First-principles data

Stillinger-Weber (force field) gives ordered HgS0.5Te0.5 in #156 ((0001) biaxial strain, ε∥ = +1%, ε⊥ = 0) a lowest optical-branch frequency at the BZ center (negative for an imaginary mode) of 45.14 1/cm.

DFT (PBEsol) gives Hf2NbCN2 in I4mm a D(E) averaged from about 0.2 eV below to about 0.2 eV above EF of 0.290 states/eV per atom, a direction-averaged ωp of 6.771 eV, a ħω_p,ab of 7.843 eV, a free-carrier plasma energy in the c direction of 3.813 eV, a direction-averaged ρλ of 8.821 10⁻¹⁶ Ω m² and a basal-plane ρλ of 6.815 10⁻¹⁶ Ω m².

r2SCAN meta-GGA gives SnMgSeTe in #156 a heat of formation of -0.65 eV per atom.

DFT-LDA gives MoSnS4 in #164 a D(E) averaged from about 0.2 eV below to about 0.2 eV above EF of 0.233 states/eV per atom.

SevenNet-l3i5 (machine-learned potential) predicts that GaAl2B2N5 in #160 (R3m ordering, 12% unlike pairs) has a total energy minus that of the R3m configuration in which 25% of pairs are unlike of -0.850 meV per atom.

DFT (PBE) predicts that Li2VTe2 in P-4m2 has a volumetric mass density of 3.978 g/cm^3, an avg. NN distance rNN of 2.765 Å, an a-axis length of 4.520 Å, a unit-cell parameter c of 6.538 Å and a mean Te-site bond distance (CN = 6) of 2.776 Å.

DFT (PBE) predicts that pyrite-type osmium(IV) sulfide in #205 has a vL (polycrystal) of 6.396 km s⁻¹, a vt (polycrystal) of 3.866 km s⁻¹ and a θD from the mean sound velocity of 514.5 K.

DFT (PBE) gives CrCo3C3 in P63/mmc a volume per atom of 9.0 Å³/atom.

optB88-vdW gives δ-WN in P-6m2 (+2.4% biaxial strain in the (0001) plane, other dimensions held) a D(E) averaged from about 0.2 eV below to about 0.2 eV above EF of 0.548 states/eV per atom, a Fermi velocity averaged over the Fermi surface of 6.607 10⁵ m/s, a ΔE vs. the undeformed cell of 28.21 meV per atom and an average in-plane stress (σxx + σyy)/2 (tensile > 0) of 17.33 GPa.

PET-OMat-S (machine-learned potential) gives MnGeO4 in #65 (remark: not the ground state; without LO-TO splitting) a highest phonon wavenumber at q = 0 (without LO–TO splitting) of 757 1/cm.

PET-OMat-S (machine-learned potential) predicts that PtNiTe2 in #164 (uniaxially strained by -0.75% along [1-100]) has a volume per atom of 20.3 Å³/atom.

DFT (PBEsol) gives fluorite-type platinum dialuminide in #225 an a-axis length of 5.896 Å, a volumetric mass density of 8.069 g/cm^3 and an avg. NN distance rNN of 2.553 Å. As measured, it has a = 5.91 Å (fluorite, 298 K) and a density of 7.963 g/cm³ (X-ray).